Simulation summary

compound, symmetry, system, theory, calculated band gap [eV]
CdAgBi, P63mc, on the lattice of SrAgBi, HSE06, 0.0
ScPdAg, "Cmcm, orthorhombic", +3% shear strain between [010] and [100], r²SCAN+SOC, 0.0
CdZn4STe4, "I-4, tetragonal", on the lattice of MgZn4STe4, HSE06, 2.1
KSe, "Cmce, orthorhombic", -, r²SCAN, 1.9